## BaSrRu2O6 (Amm2), +2.4% biaxial strain in the (001) plane
DFT-PBEsol results
maximum first-shell Sr–neighbour separation r_max: 2.637 Å
out-of-plane strain normal to (001): -2.225 %

## SrPbCuO3 (Imm2), at 10 GPa
DFT-PBEsol results
maximum first-shell Sr–neighbour separation r_max: 2.561 Å
relative volume change: -7.611 %

## Cu₂SrO₃ (Cmmm), -3.6% (010) biaxial strain
DFT-r2SCAN results
maximum first-shell Sr–neighbour separation r_max: 2.641 Å
out-of-plane strain normal to (010): 2.421 %

## PbSr (Cmcm)
DFT-PBEsol results
maximum first-shell Sr–neighbour separation r_max: 3.998 Å

## Sr2HfRuO6 (C2/m), +4.5% biaxial strain in the (001) plane
DFT-r2SCAN results
maximum first-shell Sr–neighbour separation r_max: 3.155 Å
out-of-plane strain normal to (001): -4.065 %

## SrC₂-II (C2/c), ε_[001] = -2%, uniaxial
DFT-PBE results
maximum first-shell Sr–neighbour separation r_max: 3.032 Å
mean transverse strain ε_trans: 0.799 %

## SrPbTiSnO6 (Pmm2), +1.5% biaxial strain in the (001) plane
DFT (LDA) results
maximum first-shell Sr–neighbour separation r_max: 2.961 Å
out-of-plane strain normal to (001): -1.266 %

## TiZrSr₂O₆ (Pmm2), 2 GPa
DFT-r2SCAN results
maximum first-shell Sr–neighbour separation r_max: 3.121 Å
relative volume change: -1.296 %

## Sr2SbVO6 (Pm), +2% uniaxial strain along [100]
DFT-PBE results
maximum first-shell Sr–neighbour separation r_max: 2.790 Å
mean transverse strain ε_trans: -0.711 %

## Hf₂PbSrO₆ (Pmm2), +1.5% (001) biaxial strain
DFT-PBE results
maximum first-shell Sr–neighbour separation r_max: 3.127 Å
out-of-plane strain normal to (001): -0.964 %

## SrBiO2I (Cmcm)
DFT-PBEsol results
maximum first-shell Sr–neighbour separation r_max: 2.466 Å